At the PET-OMat-S (machine-learned potential) level, a (0001)-oriented surface of α-quartz GeO₂ [P3₁21, #152] (9.5 Å film) shows a surface energy of 0.49 J/m2.

At the optB88-vdW level, a (110)-oriented surface of tetragonal ordered Ga₀.₅Al₀.₅N [P4/mmm, #123] (16.6 Å film) (remark: doubtful: it includes the strain energy of another functional's geometry) shows a surface energy of 1.26 J/m2.

According to DFT-r2SCAN, a (001)-oriented surface of orthorhombic HfVN₂ [Pmmn, #59] (10.2 Å film) has a surface energy of 2.56 J/m2.

According to PET-MAD-S 1.6 (machine-learned potential), a (101̄0)-oriented surface of trigonal CoNi₂Al₃ [P3̄m1, #164] (14.0 Å film) has a surface energy of 2.22 J/m2.

At the DFT-PBEsol level, a (110)-oriented surface of tetragonal FeCoNi₂ [P4mm, #99] (5.2 Å film) shows a surface energy of 2.75 J/m2.

According to DFT-PBE, the (001) surface of epsilon-Ti2N [P42/mnm] (4.6 Å film) has a surface energy of 2.58 J/m2.

According to PET-OMAD-S (machine-learned potential), a (110)-oriented surface of tetragonal Hf₃TiC₂N₂ [P4mm, #99] (6.8 Å film) has a surface energy of 1.62 J/m2.

At the PET-OMAD-S (machine-learned potential) level, a (010)-oriented surface of orthorhombic InGa₂P₃ [Imm2, #44] (5.9 Å film) shows a surface energy of 0.85 J/m2.

According to DFT-PBEsol, a (112̄0)-oriented surface of hexagonal RuIr [P6̄m2, #187] (5.4 Å film) has a surface energy of 3.72 J/m2.

According to DFT (LDA), a (100)-oriented surface of orthorhombic TiNiSi₂ [Pmn2₁, #31] (3.8 Å film) has a surface energy of 1.85 J/m2.

At the DFT-PBEsol level, a (0001)-oriented surface of rh-In₂O₃ (4.9 Å film) (remark: doubtful: it includes the strain energy of another functional's geometry) shows a surface energy of 1.17 J/m2.

According to DFT-r2SCAN, a (001)-oriented surface of MoSi2-type Au₂Al (8.7 Å film) has a surface energy of 1.34 J/m2.

At the r²SCAN+rVV10 level, a (112̄0)-oriented surface of rhombohedral MgSnN₂ [R3m, #160] (6.8 Å film) (remark: doubtful: it includes the strain energy of another functional's geometry) shows a surface energy of 1.67 J/m2.

According to MACE-MPA-0 (machine-learned potential), a (112̄0)-oriented surface of trigonal In₂CO [P3m1, #156] (7.4 Å film) has a surface energy of 0.89 J/m2.

According to DFT-PBEsol, a (110)-oriented surface of orthorhombic LaAg₂ [Imma, #74] (6.0 Å film) has a surface energy of 1.11 J/m2.

At the WC level, a (110)-oriented surface of tetragonal Ni₂ZnGa [P4/mmm, #123] (10.1 Å film) (remark: doubtful: it includes the strain energy of another functional's geometry) shows a surface energy of 1.49 J/m2.

At the DFT-PBEsol level, the (100) surface of HfTiB2 [Pmn21] (6.2 Å film) shows a surface energy of 3.22 J/m2.

According to DFT-PBEsol, a (001)-oriented surface of NaCl-type SnSe (11.9 Å film) has a surface energy of 0.21 J/m2.

According to DFT-PBEsol, a (110)-oriented surface of cubic CdF₂ (3.8 Å film) has a surface energy of 0.48 J/m2.

According to DFT-PBE, a (001)-oriented surface of monoclinic MnFe₂Co₂ [C2/m, #12] (9.1 Å film) has a surface energy of 2.50 J/m2.

At the RPBE+D3 level, a (112̄0)-oriented surface of rhombohedral SrPbF₄ [R3̄m, #166] (8.3 Å film) (remark: doubtful: it includes the strain energy of another functional's geometry) shows a surface energy of 0.42 J/m2.

At the PET-OMAD-S (machine-learned potential) level, a (112̄0)-oriented surface of rhombohedral SnGeSTe [R3m, #160] (4.1 Å film) shows a surface energy of 0.24 J/m2.

According to DFT (LDA), a (001)-oriented surface of tetragonal LaSbTe [P4/nmm, #129] (9.4 Å film) (remark: doubtful: it includes the strain energy of another functional's geometry) has a surface energy of 0.48 J/m2.

According to DFT-PBEsol, the (101) surface of TlGaTe2 [I4/mcm] (10.5 Å film) has a surface energy of 0.38 J/m2.

According to DFT (LDA), a (001)-oriented surface of cubic LiCd [Fd3̄m, #227] (11.3 Å film) has a surface energy of 0.92 J/m2.

According to PET-MAD-S 1.6 (machine-learned potential), a (100)-oriented surface of tetragonal InGaTe₅ [I4̄, #82] (11.9 Å film) has a surface energy of 0.20 J/m2.

According to DFT-r2SCAN, a (110)-oriented surface of monoclinic CaV₂O₆ [C2/m, #12] (10.4 Å film) (remark: doubtful: it includes the strain energy of another functional's geometry) has a surface energy of 0.56 J/m2.

According to DFT-PBE, the (100) surface of CaGa [Cmcm] (5.9 Å film) (remark: doubtful: it includes the strain energy of another functional's geometry) has a surface energy of 0.70 J/m2.

At the DFT (LDA) level, a (112̄0)-oriented surface of trigonal Ba₂OS [P3m1, #156] (9.2 Å film) (remark: doubtful: it includes the strain energy of another functional's geometry) shows a surface energy of 0.26 J/m2.

According to DFT-PBEsol, the (001) surface of InBi [P4/nmm] (4.9 Å film) has a surface energy of 0.30 J/m2.

At the DFT-PBEsol level, a (112̄0)-oriented surface of rhombohedral ordered CdS₀.₅Se₀.₅ [R3m, #160] (8.4 Å film) shows a surface energy of 0.36 J/m2.

According to DFT-PBE, a (112̄0)-oriented surface of hexagonal La₂O₂S [P3̄m1, #164] (8.1 Å film) has a surface energy of 0.84 J/m2.